First-principles data

r²SCAN molecular dynamics run on Si0.5Ge0.5(100) (2×1), H-capped on every dimer atom, with 19.6 nm⁻² of extra O added, recoil ejection of OH from the surface, 7.25 eV center-of-mass recoil of OH along the outward normal, with its O atom 1.43 Å below the highest atom and 1 O-Si bond to the substrate, cell area 1.22 nm², T = 0 K, one trajectory finished: gain in potential energy (at 6.19 fs) = 1.69 eV, gain in potential energy (at 13.62 fs) = 3.46 eV, gain in potential energy (at 22.49 fs) = 4.84 eV, gain in potential energy (at 35.99 fs) = 5.59 eV, gain in potential energy (at 51.88 fs) = 5.79 eV, gain in potential energy (at 72.88 fs) = 6.23 eV
r²SCAN on HSE06 geometries run on 4H-SiC, beryllium at the silicon position, 4H polytype, charge -1, spin 1/2, on the hexagonal site of Si, about Cs symmetry, nucleus: C with 1 Be at 1.83 Å and 3 Si at 1.85 to 1.86 Å, 3.21 Å from the atom with the most spin, mean of 2 alike (remark: in a test radical the isotropic part was over 25% off the all-electron value) finished: isotropic ¹³C hyperfine coupling a = 13.4 MHz, axial ¹³C hyperfine coupling b (A∥ = a + 2b) = 5.18 MHz
r²SCAN ΔSCF on r²SCAN+rVV10 geometries run on hydroxyl-covered wurtzite-type ZnO(0001) bearing 5.6 bridge-bonded OH groups per square nanometer, N atom (in C4H12InN2; bonded to 2 C and In) of the adsorbed product of the step O-H* + In(NMe2)3 → O-In(NMe2)2* + HNMe2, coverage 0.92 × 10¹⁴ cm⁻² (remark: not checked against measurements; the slab has an unscreened polarization field; the product may have lower forms) finished: core-level N 1s binding-energy shift (relative to N bonded to 2 C and In in gaseous In(NMe2)3) = -2.77 eV, initial-state part of the N 1s shift (relative to N bonded to 2 C and In in gaseous In(NMe2)3) = -2.01 eV, final-state (screening) part of the N 1s shift (relative to N bonded to 2 C and In in gaseous In(NMe2)3) = -0.76 eV
RPBE run on an N dangling bond (backed by two Ga and one Al) near the interface of Si3N4 on the polar faces of Al0.25Ga0.75N, 0.9 Å into the Al0.25Ga0.75N from interface 2, the N face, (000-1), of Al0.25Ga0.75N against Si3N4, total charge 0, reaction: N-H + H′2 → N-H′ + HH′ (remark: one path at one site in one model; not checked against measurements) finished: forward barrier = 2.05 eV, reverse barrier = 2.05 eV, reaction energy (final less initial state) = 0.00 eV